Simulation summary

- orthorhombic Pt₅NiGe₄(010) slab (space group Amm2), t_film = 5.2 Å: MACE-MPA-0 (machine-learned potential) surface energy γ 1.09 J m⁻²